Simulation summary

compound; case; method; remark; result
amorphous Ga-Zn oxide (Ga:Zn = 1:1); "O atom (of a hydroxyl; neighbours Ga at 1.93 Å (which has 5 O), Zn at 2.02 Å (5 O), Zn at 2.14 Å (4 O); H at 0.983 Å; 0.98 Å from the defect) at interstitial H (charge +1; as a hydroxyl; nearest metals Zn at 2.3 Å, Ga at 2.6 Å, Ga at 2.6 Å, Zn at 2.6 Å and Zn at 2.7 Å), 1 eV broadening, energy scale calibrated to ZnO's measured peak"; r2SCAN with half a core hole; "such values missed their lab check; a learned potential made the glass"; "leading-edge position of the O K-edge XAS at σ_abs = 0.25 Mb 534.28 eV; center of mass of the O K-edge XAS spectrum between 528 and 548 eV 540.72 eV; location of the 1st of 2 maxima in the O K-edge absorption cross-section 536.8 eV; photon energy of O K-edge absorption peak 2 of 2 541.2 eV"
amorphous InGaZnO4 of low density (5.53 g/cm³); "O atom (neighbours Zn at 2.01 Å (which has 4 O), Zn at 2.10 Å (4 O), In at 2.13 Å (4 O), In at 2.28 Å (6 O); 2.85 Å from the defect) at an O vacancy (charge 0; the missing O was bonded to 1 In, 1 Ga and 2 Zn; nearest metals Ga at 1.6 Å, Zn at 1.8 Å, In at 2.2 Å, Zn at 2.6 Å and Ga at 3.5 Å), 1 eV broadening, energy scale calibrated to ZnO's measured peak"; r2SCAN with half a core hole; "such values missed their lab check; a learned potential made the glass"; "leading-edge position of the O K-edge XAS at σ_abs = 0.25 Mb 531.26 eV; center of mass of the O K-edge XAS spectrum between 528 and 548 eV 538.09 eV; location of the 1st of 3 maxima in the O K-edge absorption cross-section 534.4 eV; photon energy of O K-edge absorption peak 2 of 3 538.0 eV; hν at O K-edge XAS peak 3 of 3 541.5 eV"
amorphous gallium zinc oxide with an atomic Ga:Zn ratio of 5:1; O atom (neighbours Ga at 1.83 Å (which has 4 O), Ga at 1.91 Å (5 O), Zn at 2.03 Å (5 O)), sample 6, generated by quenching, no defect introduced, smeared by 1 eV, energy axis anchored to the peak position measured for ZnO; r2SCAN with a full core hole; "such values missed their lab check; a learned potential made the glass"; "leading-edge position of the O K-edge XAS at σ_abs = 0.25 Mb 532.10 eV; center of mass of the O K-edge XAS spectrum between 528 and 548 eV 538.66 eV; location of the 1st of 4 maxima in the O K-edge absorption cross-section 533.7 eV; photon energy of O K-edge absorption peak 2 of 4 537.5 eV; hν at O K-edge XAS peak 3 of 4 541.2 eV; O K-edge XAS peak position (4th of 4 peaks) 545.0 eV"
amorphous indium gallium oxide with an atomic In:Ga ratio of 2:1; O atom (neighbours Ga at 1.90 Å (which has 5 O), Ga at 1.98 Å (6 O), In at 2.25 Å (6 O), In at 2.29 Å (6 O)), sample 2, generated by quenching, no defect introduced, smeared by 1 eV, energy axis anchored to the peak position measured for ZnO; LAK with a full core hole on r2SCAN geometries; "such values missed their lab check; a learned potential made the glass"; "leading-edge position of the O K-edge XAS at σ_abs = 0.25 Mb 532.47 eV; center of mass of the O K-edge XAS spectrum between 528 and 548 eV 538.66 eV; location of the 1st of 2 maxima in the O K-edge absorption cross-section 534.9 eV; photon energy of O K-edge absorption peak 2 of 2 539.4 eV"